First-principles data

HSE06-D3(BJ)//r²SCAN+rVV10 with a CCSD(T) cluster correction gives the etch step (*O)2SiF(OH) + HF(g) + NH3(g) → (*O)2SiF2 + H2O(g) + NH3(g) (HF replacing OH, with NH3 as the proton's relay) on hydroxylated α-quartz SiO2(0001) (9.7 geminal silanols/nm²) (1.44 nm² surface cell) (remark: r2SCAN+rVV10 missed its lab check on barriers; a higher saddle may lie on the way; a lower adsorbed state, with the proton already passed, may exist; a proton is already shared or passed in the adsorbed state; the saddle covers only a later part of the step; the saddle may be that of another motion) an E_act (adsorbed reactants → TS) of 0.46 eV and a max(E_later − E_earlier) over all pairs of states on the reaction pathway, desorption included of 1.10 eV.
r²SCAN+rVV10 gives the etch step (*Si)SiH3 + HF(g) → *SiH + SiH3F(g) (HF breaking the last Si-Si back bond) on Si(111), with one H on each top Si atom (1.15 nm² cell) (remark: this method missed its lab check on barriers) an E(TS) − E(adsorbed state) of 1.44 eV, a transition-state energy relative to the separated reactants of 1.28 eV and a reverse activation barrier relative to the adsorbed products of 2.35 eV.